Simulation summary

Q: What does DFT-HSE06 give for the I_S defect in tungstenite (tungsten disulfide) (P6₃/mmc)?
A: The distance from the I atom to its nearest neighbour, W (charge 0) is 2.74 Å, the displacement of the I atom from the lattice site (charge 0) is 0.42 Å, the distance from the I atom to its nearest neighbour, W (charge -1) is 2.83 Å and the displacement of the I atom from the lattice site (charge -1) is 0.45 Å.